Crystal & Symmetry & System & Functional & Remark & Surface formation energy [J/m²] \\
\hline
indium gallium antimonide In$_4$GaSb$_5$ & R3m & (11-20) facet, 7.0 Å film & r2SCAN & doubtful: it includes the strain energy of another functional's geometry & 0.5 \\